At the HSE06 level, Ag(O2)F2 [C2/m] shows a highest Ag on-site moment magnitude within atom-centered spheres of 0.62 Bohr magnetons and a highest O on-site moment magnitude within atom-centered spheres of 0.56 Bohr magnetons.

At the HSE06 level, TlMnNpBr6 [P-31c] shows a highest Mn on-site moment magnitude within atom-centered spheres of 4.56 Bohr magnetons and a highest Np on-site moment magnitude within atom-centered spheres of 3.77 Bohr magnetons.

According to HSE06, Ra2Mn(OH)6 [P21/c] has a highest Mn on-site moment magnitude within atom-centered spheres of 4.24 Bohr magnetons.

At the HSE06 level, LiBaVF6 [C2] shows a highest V on-site moment magnitude within atom-centered spheres of 1.54 Bohr magnetons.

At the HSE06 level, Y6NbO12 [R-3] shows a highest O on-site moment magnitude within atom-centered spheres of 0.45 Bohr magnetons.

According to HSE06, potassium chromite [P6_3/mmc] has a highest Cr on-site moment magnitude within atom-centered spheres of 2.50 Bohr magnetons.

At the HSE06 level, K2CrCl6 [Fm-3m] shows a highest Cr on-site moment magnitude within atom-centered spheres of 2.01 Bohr magnetons.

According to HSE06, Ag2PO4 [Fddd] has a highest Ag on-site moment magnitude within atom-centered spheres of 0.26 Bohr magnetons and a highest O on-site moment magnitude within atom-centered spheres of 0.10 Bohr magnetons.

According to HSE06, Tl2AgSn3S8 [R3m] has a highest Ag on-site moment magnitude within atom-centered spheres of 0.22 Bohr magnetons and a highest S on-site moment magnitude within atom-centered spheres of 0.12 Bohr magnetons.

At the HSE06 level, Ra2FeWO6 [I4/mmm] shows a highest Fe on-site moment magnitude within atom-centered spheres of 3.47 Bohr magnetons.

At the HSE06 level, SrPb2CrF8 [P-1] shows a highest Cr on-site moment magnitude within atom-centered spheres of 3.08 Bohr magnetons.

At the HSE06 level, ZnMn11O16 [C222] shows a highest Mn on-site moment magnitude within atom-centered spheres of 4.06 Bohr magnetons.